Relaxed structures from a DFT study of Rh(cyclo[CH2CH2CHCHCH2CHCHCH]) adsorbed on Rh(100)

They can include metastable forms and reference structures, such as a clean host or a free molecule. Learned potentials proposed many of the starting structures, and made any amorphous part.

A slab (C8H11Rh81), relaxed in rev-vdW-DF2 with the first 48 atoms held:
100
Lattice="10.7803 0 0 0 10.7803 0 0 0 27.5" pbc="T T F"
Rh 0 0 6
Rh 2.695 0 6
Rh 5.39 0 6
Rh 8.085 0 6
Rh 0 2.695 6
Rh 2.695 2.695 6
Rh 5.39 2.695 6
Rh 8.085 2.695 6
Rh 0 5.39 6
Rh 2.695 5.39 6
Rh 5.39 5.39 6
Rh 8.085 5.39 6
Rh 0 8.085 6
Rh 2.695 8.085 6
Rh 5.39 8.085 6
Rh 8.085 8.085 6
Rh 1.347 1.347 7.906
Rh 4.043 1.347 7.906
Rh 6.738 1.347 7.906
Rh 9.433 1.347 7.906
Rh 1.347 4.043 7.906
Rh 4.043 4.043 7.906
Rh 6.738 4.043 7.906
Rh 9.433 4.043 7.906
Rh 1.347 6.738 7.906
Rh 4.043 6.738 7.906
Rh 6.738 6.738 7.906
Rh 9.433 6.738 7.906
Rh 1.347 9.433 7.906
Rh 4.043 9.433 7.906
Rh 6.738 9.433 7.906
Rh 9.433 9.433 7.906
Rh 0 0 9.811
Rh 2.695 0 9.811
Rh 5.39 0 9.811
Rh 8.085 0 9.811
Rh 0 2.695 9.811
Rh 2.695 2.695 9.811
Rh 5.39 2.695 9.811
Rh 8.085 2.695 9.811
Rh 0 5.39 9.811
Rh 2.695 5.39 9.811
Rh 5.39 5.39 9.811
Rh 8.085 5.39 9.811
Rh 0 8.085 9.811
Rh 2.695 8.085 9.811
Rh 5.39 8.085 9.811
Rh 8.085 8.085 9.811
Rh 6.746 1.344 11.743
Rh 1.355 1.351 11.725
Rh 9.432 1.351 11.728
Rh 1.354 4.045 11.733
Rh 4.045 4.046 11.747
Rh 9.429 4.043 11.729
Rh 1.34 6.74 11.724
Rh 4.032 6.748 11.714
Rh 6.733 6.733 11.735
Rh 9.434 6.742 11.722
Rh 1.345 9.431 11.718
Rh 4.04 9.438 11.727
Rh 6.726 9.44 11.738
Rh 9.431 9.431 11.72
Rh 4.059 1.358 11.76
Rh 6.723 4.02 11.766
Rh 0.002 2.692 13.544
Rh 2.692 5.418 13.545
Rh 8.088 8.086 13.548
Rh 2.664 10.76 13.541
Rh 8.111 10.761 13.542
Rh 10.779 0 13.55
Rh 2.65 2.704 13.578
Rh 8.133 2.681 13.596
Rh 5.383 5.416 13.576
Rh 8.094 5.422 13.586
Rh 10.777 5.393 13.551
Rh -0.001 8.089 13.553
Rh 2.692 8.085 13.55
Rh 5.381 8.075 13.552
Rh 5.398 10.733 13.589
Rh 5.377 2.649 13.735
Rh 6.824 4.116 15.371
H 4.518 0.512 15.585
C 5.163 1.42 15.613
H 3.303 2.573 15.558
C 4.428 2.663 15.62
H 8.421 2.002 16.007
H 4.377 4.753 16.092
H 6.904 0.299 16.152
C 4.95 3.845 16.347
C 7.463 2.336 16.433
C 6.414 1.237 16.466
C 7.55 3.472 17.273
H 8.551 3.91 17.379
H 6.081 1.069 17.51
C 5.11 3.659 17.871
H 4.765 2.652 18.151
C 6.556 3.877 18.333
H 4.442 4.364 18.391
H 6.72 4.945 18.551
H 6.754 3.339 19.28

A slab (C8H11Rh81), relaxed in rev-vdW-DF2 with the first 48 atoms held:
100
Lattice="10.7803 0 0 0 10.7803 0 0 0 27.5" pbc="T T F"
Rh 0 0 6
Rh 2.695 0 6
Rh 5.39 0 6
Rh 8.085 0 6
Rh 0 2.695 6
Rh 2.695 2.695 6
Rh 5.39 2.695 6
Rh 8.085 2.695 6
Rh 0 5.39 6
Rh 2.695 5.39 6
Rh 5.39 5.39 6
Rh 8.085 5.39 6
Rh 0 8.085 6
Rh 2.695 8.085 6
Rh 5.39 8.085 6
Rh 8.085 8.085 6
Rh 1.347 1.347 7.906
Rh 4.043 1.347 7.906
Rh 6.738 1.347 7.906
Rh 9.433 1.347 7.906
Rh 1.347 4.043 7.906
Rh 4.043 4.043 7.906
Rh 6.738 4.043 7.906
Rh 9.433 4.043 7.906
Rh 1.347 6.738 7.906
Rh 4.043 6.738 7.906
Rh 6.738 6.738 7.906
Rh 9.433 6.738 7.906
Rh 1.347 9.433 7.906
Rh 4.043 9.433 7.906
Rh 6.738 9.433 7.906
Rh 9.433 9.433 7.906
Rh 0 0 9.811
Rh 2.695 0 9.811
Rh 5.39 0 9.811
Rh 8.085 0 9.811
Rh 0 2.695 9.811
Rh 2.695 2.695 9.811
Rh 5.39 2.695 9.811
Rh 8.085 2.695 9.811
Rh 0 5.39 9.811
Rh 2.695 5.39 9.811
Rh 5.39 5.39 9.811
Rh 8.085 5.39 9.811
Rh 0 8.085 9.811
Rh 2.695 8.085 9.811
Rh 5.39 8.085 9.811
Rh 8.085 8.085 9.811
Rh 1.346 1.347 11.735
Rh 4.042 1.347 11.738
Rh 6.74 1.349 11.733
Rh 9.433 1.347 11.732
Rh 1.34 4.034 11.722
Rh 4.043 4.048 11.741
Rh 6.744 4.037 11.725
Rh 9.431 4.041 11.734
Rh 1.354 6.737 11.742
Rh 4.043 6.738 11.742
Rh 6.731 6.738 11.743
Rh 9.432 6.738 11.738
Rh 1.34 9.44 11.723
Rh 4.043 9.428 11.741
Rh 6.747 9.441 11.72
Rh 9.434 9.434 11.735
Rh 5.396 2.696 13.549
Rh 5.393 0.001 13.553
Rh 8.085 0.001 13.558
Rh -0.001 2.696 13.559
Rh 2.692 2.695 13.555
Rh 8.083 2.698 13.559
Rh 0 5.387 13.553
Rh 2.671 5.364 13.585
Rh 5.387 5.398 13.594
Rh 8.081 5.386 13.552
Rh 0.006 8.09 13.553
Rh 2.701 8.081 13.588
Rh 5.411 8.118 13.584
Rh 8.086 8.089 13.555
Rh 0.003 10.778 13.558
Rh 2.691 10.775 13.554
Rh 4.066 6.708 15.39
H 5.633 4.464 16.071
H 1.46 6.184 16.341
H 2.119 8.49 16.293
H 6.594 6.577 16.442
C 5.034 5.148 16.689
H 3.49 3.708 16.778
C 2.409 6.409 16.841
C 2.792 7.78 16.791
H 4.339 9.252 16.774
C 5.629 6.392 16.925
C 4.105 8.223 17.062
C 3.926 4.466 17.45
C 2.818 5.416 17.918
C 5.153 7.478 17.874
H 5.987 8.157 18.099
H 1.933 4.822 18.195
H 4.351 3.912 18.309
H 3.124 5.952 18.827
H 4.776 7.097 18.833

A slab (C8H11Rh81), relaxed in rev-vdW-DF2 with the first 48 atoms held:
100
Lattice="10.7803 0 0 0 10.7803 0 0 0 27.5" pbc="T T F"
Rh 0 0 6
Rh 2.695 0 6
Rh 5.39 0 6
Rh 8.085 0 6
Rh 0 2.695 6
Rh 2.695 2.695 6
Rh 5.39 2.695 6
Rh 8.085 2.695 6
Rh 0 5.39 6
Rh 2.695 5.39 6
Rh 5.39 5.39 6
Rh 8.085 5.39 6
Rh 0 8.085 6
Rh 2.695 8.085 6
Rh 5.39 8.085 6
Rh 8.085 8.085 6
Rh 1.347 1.347 7.906
Rh 4.043 1.347 7.906
Rh 6.738 1.347 7.906
Rh 9.433 1.347 7.906
Rh 1.347 4.043 7.906
Rh 4.043 4.043 7.906
Rh 6.738 4.043 7.906
Rh 9.433 4.043 7.906
Rh 1.347 6.738 7.906
Rh 4.043 6.738 7.906
Rh 6.738 6.738 7.906
Rh 9.433 6.738 7.906
Rh 1.347 9.433 7.906
Rh 4.043 9.433 7.906
Rh 6.738 9.433 7.906
Rh 9.433 9.433 7.906
Rh 0 0 9.811
Rh 2.695 0 9.811
Rh 5.39 0 9.811
Rh 8.085 0 9.811
Rh 0 2.695 9.811
Rh 2.695 2.695 9.811
Rh 5.39 2.695 9.811
Rh 8.085 2.695 9.811
Rh 0 5.39 9.811
Rh 2.695 5.39 9.811
Rh 5.39 5.39 9.811
Rh 8.085 5.39 9.811
Rh 0 8.085 9.811
Rh 2.695 8.085 9.811
Rh 5.39 8.085 9.811
Rh 8.085 8.085 9.811
Rh 1.343 1.347 11.729
Rh 4.049 1.35 11.732
Rh 6.741 1.351 11.747
Rh 1.349 4.047 11.721
Rh 4.035 4.045 11.725
Rh 9.428 4.037 11.735
Rh 6.727 4.053 11.714
Rh 1.346 6.736 11.72
Rh 4.041 6.736 11.718
Rh 6.735 6.743 11.727
Rh 9.421 6.745 11.738
Rh 1.346 9.436 11.728
Rh 4.049 9.436 11.724
Rh 9.44 9.43 11.744
Rh 9.418 1.324 11.767
Rh 6.754 9.443 11.761
Rh 5.387 2.722 13.545
Rh 0.003 5.391 13.547
Rh 0.025 8.065 13.541
Rh 5.36 8.065 13.541
Rh 2.697 10.777 13.543
Rh 5.346 0.008 13.575
Rh 0.01 2.729 13.585
Rh 2.692 2.698 13.551
Rh 8.078 2.72 13.577
Rh 2.694 5.394 13.553
Rh 5.388 5.391 13.551
Rh 8.076 5.379 13.552
Rh 8.092 8.038 13.589
Rh 2.694 8.086 13.55
Rh 0.048 10.766 13.597
Rh 8.069 10.735 13.74
Rh 9.523 1.421 15.368
H 7.229 8.594 15.594
C 7.872 9.503 15.62
H 6.014 10.657 15.573
C 7.138 10.745 15.638
H 0.355 10.086 15.981
H 7.085 2.052 16.121
H 9.621 8.382 16.136
C 7.663 1.144 16.366
C 10.18 10.419 16.417
C 9.133 9.319 16.458
C 10.276 0.774 17.258
H 0.497 1.212 17.353
H 8.813 9.147 17.506
C 7.843 0.953 17.887
H 7.505 10.724 18.168
C 9.294 1.173 18.331
H 7.18 1.654 18.418
H 9.458 2.241 18.55
H 9.506 0.633 19.274

A slab (C8H11Rh81), relaxed in rev-vdW-DF2 with the first 48 atoms held:
100
Lattice="10.7803 0 0 0 10.7803 0 0 0 27.5" pbc="T T F"
Rh 0 0 6
Rh 2.695 0 6
Rh 5.39 0 6
Rh 8.085 0 6
Rh 0 2.695 6
Rh 2.695 2.695 6
Rh 5.39 2.695 6
Rh 8.085 2.695 6
Rh 0 5.39 6
Rh 2.695 5.39 6
Rh 5.39 5.39 6
Rh 8.085 5.39 6
Rh 0 8.085 6
Rh 2.695 8.085 6
Rh 5.39 8.085 6
Rh 8.085 8.085 6
Rh 1.347 1.347 7.906
Rh 4.043 1.347 7.906
Rh 6.738 1.347 7.906
Rh 9.433 1.347 7.906
Rh 1.347 4.043 7.906
Rh 4.043 4.043 7.906
Rh 6.738 4.043 7.906
Rh 9.433 4.043 7.906
Rh 1.347 6.738 7.906
Rh 4.043 6.738 7.906
Rh 6.738 6.738 7.906
Rh 9.433 6.738 7.906
Rh 1.347 9.433 7.906
Rh 4.043 9.433 7.906
Rh 6.738 9.433 7.906
Rh 9.433 9.433 7.906
Rh 0 0 9.811
Rh 2.695 0 9.811
Rh 5.39 0 9.811
Rh 8.085 0 9.811
Rh 0 2.695 9.811
Rh 2.695 2.695 9.811
Rh 5.39 2.695 9.811
Rh 8.085 2.695 9.811
Rh 0 5.39 9.811
Rh 2.695 5.39 9.811
Rh 5.39 5.39 9.811
Rh 8.085 5.39 9.811
Rh 0 8.085 9.811
Rh 2.695 8.085 9.811
Rh 5.39 8.085 9.811
Rh 8.085 8.085 9.811
Rh 1.349 1.348 11.742
Rh 4.036 1.347 11.742
Rh 6.737 1.348 11.738
Rh 9.44 1.347 11.742
Rh 1.347 4.037 11.741
Rh 6.738 4.044 11.735
Rh 9.425 4.05 11.723
Rh 4.052 4.051 11.72
Rh 1.347 6.738 11.738
Rh 4.045 6.739 11.733
Rh 6.738 6.737 11.732
Rh 9.431 6.737 11.735
Rh 1.348 9.439 11.741
Rh 4.049 9.427 11.725
Rh 6.736 9.431 11.734
Rh 9.425 9.424 11.722
Rh 2.701 8.086 13.549
Rh 2.692 0.008 13.593
Rh 0.007 2.691 13.588
Rh 2.716 2.728 13.584
Rh 5.391 2.699 13.555
Rh 8.091 2.7 13.553
Rh 2.698 5.391 13.553
Rh 5.39 5.391 13.559
Rh 8.088 5.388 13.558
Rh 10.776 5.385 13.554
Rh 5.388 8.088 13.559
Rh 8.085 8.086 13.559
Rh 10.777 8.085 13.555
Rh 5.386 10.776 13.552
Rh 8.085 10.777 13.553
Rh 10.756 10.754 13.584
Rh 1.372 1.317 15.39
H 2.921 9.84 16.067
H 9.54 0.812 16.335
H 10.218 3.112 16.294
H 3.897 1.165 16.445
C 2.326 10.527 16.686
C 10.49 1.027 16.837
C 0.104 2.395 16.791
H 1.662 3.856 16.782
H 0.772 9.097 16.768
C 2.93 0.986 16.927
C 1.42 2.828 17.067
C 1.212 9.851 17.443
C 0.109 0.027 17.911
C 2.46 2.072 17.878
H 3.298 2.743 18.108
H 9.999 10.218 18.183
H 1.631 9.291 18.302
H 0.415 0.557 18.823
H 2.077 1.69 18.835

A slab (C8H11Rh81), relaxed in rev-vdW-DF2 with the first 48 atoms held:
100
Lattice="10.7803 0 0 0 10.7803 0 0 0 27.5" pbc="T T F"
Rh 0 0 6
Rh 2.695 0 6
Rh 5.39 0 6
Rh 8.085 0 6
Rh 0 2.695 6
Rh 2.695 2.695 6
Rh 5.39 2.695 6
Rh 8.085 2.695 6
Rh 0 5.39 6
Rh 2.695 5.39 6
Rh 5.39 5.39 6
Rh 8.085 5.39 6
Rh 0 8.085 6
Rh 2.695 8.085 6
Rh 5.39 8.085 6
Rh 8.085 8.085 6
Rh 1.347 1.347 7.906
Rh 4.043 1.347 7.906
Rh 6.738 1.347 7.906
Rh 9.433 1.347 7.906
Rh 1.347 4.043 7.906
Rh 4.043 4.043 7.906
Rh 6.738 4.043 7.906
Rh 9.433 4.043 7.906
Rh 1.347 6.738 7.906
Rh 4.043 6.738 7.906
Rh 6.738 6.738 7.906
Rh 9.433 6.738 7.906
Rh 1.347 9.433 7.906
Rh 4.043 9.433 7.906
Rh 6.738 9.433 7.906
Rh 9.433 9.433 7.906
Rh 0 0 9.811
Rh 2.695 0 9.811
Rh 5.39 0 9.811
Rh 8.085 0 9.811
Rh 0 2.695 9.811
Rh 2.695 2.695 9.811
Rh 5.39 2.695 9.811
Rh 8.085 2.695 9.811
Rh 0 5.39 9.811
Rh 2.695 5.39 9.811
Rh 5.39 5.39 9.811
Rh 8.085 5.39 9.811
Rh 0 8.085 9.811
Rh 2.695 8.085 9.811
Rh 5.39 8.085 9.811
Rh 8.085 8.085 9.811
Rh 1.351 1.349 11.729
Rh 9.441 1.345 11.718
Rh 4.039 1.353 11.732
Rh 6.724 1.351 11.719
Rh 4.036 4.048 11.74
Rh 6.725 4.033 11.733
Rh 9.437 4.04 11.731
Rh 1.345 4.051 11.746
Rh 1.35 6.741 11.746
Rh 4.048 6.743 11.748
Rh 6.747 6.714 11.746
Rh 9.437 6.744 11.724
Rh 4.027 9.441 11.726
Rh 6.729 9.435 11.715
Rh 9.433 9.427 11.738
Rh 1.336 9.427 11.751
Rh 8.082 0.013 13.533
Rh 8.089 2.638 13.544
Rh 8.069 8.156 13.546
Rh 2.692 0.003 13.557
Rh 5.389 0 13.552
Rh 10.778 0.011 13.56
Rh 0.001 2.688 13.557
Rh 2.689 2.698 13.561
Rh 5.381 2.697 13.562
Rh 8.083 5.308 13.599
Rh 2.703 5.39 13.563
Rh 5.396 5.42 13.614
Rh 10.755 5.426 13.624
Rh 2.697 8.094 13.563
Rh 5.386 8.105 13.572
Rh 10.73 8.079 13.643
H 8.559 4.466 15.166
Rh 6.98 6.781 15.393
C 10.029 6.058 15.58
C 8.631 5.526 15.75
C 10.358 7.487 15.683
H 0.634 7.619 15.978
H 0.006 5.394 16.052
H 9.689 9.494 16.08
H 7.41 9.224 16.403
C 9.489 8.482 16.469
C 7.986 8.309 16.588
H 7.338 4.469 17.132
C 8.291 5.021 17.169
C 7.383 7.33 17.412
H 9.066 4.311 17.52
H 9.899 8.479 17.503
H 6.383 7.548 17.809
C 8.174 6.234 18.104
H 9.182 6.601 18.363
H 7.686 5.94 19.045
